Computed values

| crystal | case | theory | result |
|---|---|---|---|
| the gas-phase protolysis TaF5 + CH3C(O)OH → Ta(CH3C(O)O)F4 + HF | - | ωB97X-D3(BJ) | singlet TS entropy relative to isolated reactants (T = 298 K, p = 1 bar) -179.4 J/(mol K); zero-point energy correction to the activation enthalpy from separated reactants (singlet pathway) 0.3 kJ mol⁻¹ |
| Pt(CH₃)₂(CO)₂ + SiCl(CH₃)₃ → Pt(CH₃)Cl(CO)₂ + Si(CH₃)₄ (gas-phase ligand exchange) | - | ωB97X-D3(BJ) | singlet TS entropy relative to isolated reactants (T = 298 K, p = 1 bar) -182.4 J/(mol K); zero-point energy correction to the activation enthalpy from separated reactants (singlet pathway) 2.8 kJ mol⁻¹ |
| gas-phase proton-transfer reaction BBr₃ + CH₃CH(CH₃)OH → BBr₂OCH(CH₃)₂ + HBr | - | ωB97X-D3(BJ) | singlet TS entropy relative to isolated reactants (T = 298 K, p = 1 bar) -173.4 J/(mol K); zero-point energy correction to the activation enthalpy from separated reactants (singlet pathway) -7.3 kJ mol⁻¹ |
| gas-phase proton-transfer reaction MoF₅ + HCOOH → Mo(HCOO)F₄ + HF | - | ωB97X-D3(BJ) | Δ‡S at 298 K and 1 bar (doublet PES, referenced to separated reactants) -170.5 J/(mol K); ΔZPE‡ (doublet, relative to separated reactants) 0.7 kJ mol⁻¹ |
| the gas-phase protolysis Rh(CH2CHCH2)3 + PH3 → Rh(CH2CHCH2)2(PH2) + CH3CHCH2 | - | ωB97X-D3(BJ) | singlet TS entropy relative to isolated reactants (T = 298 K, p = 1 bar) -161.4 J/(mol K); zero-point energy correction to the activation enthalpy from separated reactants (singlet pathway) 0.1 kJ mol⁻¹ |
| the gas-phase protolysis BBr2F + HF → BBrF2 + HBr | - | ωB97X-D3(BJ) | singlet TS entropy relative to isolated reactants (T = 298 K, p = 1 bar) -137.9 J/(mol K); zero-point energy correction to the activation enthalpy from separated reactants (singlet pathway) -3.5 kJ mol⁻¹ |
| gas-phase abstraction by H from Sb(N(CH₃)₂)3, giving Sb(CH₃NCH₂)(N(CH₃)₂)2 + H₂ | - | ωB97X-D3(BJ) | Δ‡S at 298 K and 1 bar (doublet PES, referenced to separated reactants) -89.7 J/(mol K); ΔZPE‡ (doublet, relative to separated reactants) -5.9 kJ mol⁻¹ |
| Ta(CH₃)₃Cl₂ + GeH₄ → TaH(CH₃)₂Cl₂ + GeH₃CH₃ (gas-phase ligand exchange) | - | ωB97X-D3(BJ) | singlet TS entropy relative to isolated reactants (T = 298 K, p = 1 bar) -177.8 J/(mol K); zero-point energy correction to the activation enthalpy from separated reactants (singlet pathway) 18.3 kJ mol⁻¹ |
| gas-phase proton-transfer reaction MoBr₄ + HCl → MoBr₃Cl + HBr | - | ωB97X-D3(BJ) | S(TS) − S(separated reactants) at 298 K and 1 bar on the triplet path -128.0 J/(mol K); zero-point vibrational energy (ZPVE) contribution to the enthalpy of activation from the isolated reactants on the triplet surface 4.3 kJ mol⁻¹ |
| gas-phase proton-transfer reaction IrF₆ + H₂O₂ → Ir(OOH)F₅ + HF | - | ωB97X-D3(BJ) | quartet-path activation entropy (298 K, 1 bar) relative to the isolated reactants -120.5 J/(mol K); zero-point part of the activation enthalpy, quartet route, from infinitely separated reactants -2.8 kJ mol⁻¹ |
| gas-phase abstraction Rh(CH3NC(CH3)NCH3)(CO)₂ + Br → Rh(CH₃NC(CH₂)NCH₃)(CO)₂ + HBr | Me-amd: N,N'-dimethylacetamidinate | ωB97X-D3(BJ) | Δ‡S at 298 K and 1 bar (doublet PES, referenced to separated reactants) -126.3 J/(mol K); ΔZPE‡ (doublet, relative to separated reactants) -19.3 kJ mol⁻¹ |
| TiH₃F + SiH₄ → TiH₄ + SiH₃F (gas-phase ligand exchange) | - | ωB97X-D3(BJ) | singlet TS entropy relative to isolated reactants (T = 298 K, p = 1 bar) -124.5 J/(mol K); zero-point energy correction to the activation enthalpy from separated reactants (singlet pathway) 6.4 kJ mol⁻¹ |